Formula	Symmetry	Functional	Remark	Result
LaZnAs (lanthanum zinc arsenide)	#194	DFT-LDA	-	calculated band gap 0.0 eV
RbCsHOBr	#8	DFT (PBEsol)	-	mean distance from the Br site to its first shell of neighbours 2.861 Å
Pd-In compound PdIn2	#140	HSE06 hybrid DFT	without LO-TO splitting	highest zone-center phonon frequency 191 cm-1
Zn3Se2Te	#156	HSE06 hybrid DFT	-	volume 25 Å³/atom